{"formula": "monoclinic ZrO2", "sg": "P21/c", "case": "Cl on O's site, on the O site with 3 Zr neighbours at a mean 2.09 Å, net spin 1 μB at charge +2 and 0 μB at charge +1", "xc": "HSE06", "remark": "one charge is never the lowest (negative U); such barriers missed their lab check, and real ones can be far lower", "classical capture barrier from the configuration-coordinate curves (electron capture at charge +2) [eV]": 2.19}
{"formula": "anatase (TiO2)", "case": "cobalt incorporated on the titanium sublattice, spin state with total moment 3 μB for defect charge +2 and 2 μB for defect charge +1, metastable form of the defect at charge +2", "xc": "HSE06", "remark": "the same atoms are lower as another defect; from an extrapolated curve; such barriers missed their lab check, and real ones can be far lower", "classical capture barrier from the configuration-coordinate curves (electron capture at charge +2) [eV]": 1.17, "Marcus capture barrier (electron capture at charge +2) [eV]": 1.05}
{"formula": "HfZrO4", "sg": "Pc, monoclinic", "case": "titanium incorporated on the hafnium sublattice, μ_tot(q = -1) = 1 μB, μ_tot(q = -2) = 2 μB", "xc": "r2SCAN", "remark": "such barriers missed their lab check, and real ones can be far lower", "classical capture barrier from the configuration-coordinate curves (electron capture at charge -1) [eV]": 0.06}
{"formula": "baddeleyite-type HfO2", "case": "tungsten at an interstitial site, μ_tot(q = +3) = 1 μB, μ_tot(q = +2) = 0 μB", "xc": "HSE06", "remark": "the host also self-traps holes; from an extrapolated curve; such barriers missed their lab check, and real ones can be far lower", "classical capture barrier from the configuration-coordinate curves (hole capture at charge +2) [eV]": 1.50}
{"formula": "beta-Ga2O3", "sg": "C2/m, monoclinic", "case": "osmium incorporated on the gallium sublattice, 6-fold O-coordinated Ga site, mean distance 2.00 Å, total magnetic moment 3 μB for q = +2 and 2 μB for q = +1", "xc": "HISS", "remark": "from an extrapolated curve; such barriers missed their lab check, and real ones can be far lower", "classical capture barrier from the configuration-coordinate curves (electron capture at charge +2) [eV]": 1.13}
{"formula": "wurtzite GaN", "sg": "P63mc", "case": "Si on Ga's site next to a vacancy of Ga, net spin 2 μB at charge 0 and 1 μB at charge -1", "xc": "r2SCAN", "remark": "the spin is unsure; from an extrapolated curve; such barriers missed their lab check, and real ones can be far lower", "classical capture barrier from the configuration-coordinate curves (electron capture at charge 0) [eV]": 1.19}
{"formula": "α-Al2O3", "case": "carbon incorporated on the aluminum sublattice, μ_tot(q = 0) = 1 μB, μ_tot(q = -1) = 0 μB", "xc": "HSE06", "remark": "it has rearranged away from the named sites; such barriers missed their lab check, and real ones can be far lower", "classical capture barrier from the configuration-coordinate curves (electron capture at charge 0) [eV]": 0.03, "Marcus capture barrier (electron capture at charge 0) [eV]": 0.02, "classical capture barrier from the configuration-coordinate curves (hole capture at charge -1) [eV]": 0.92, "Marcus capture barrier (hole capture at charge -1) [eV]": 0.51}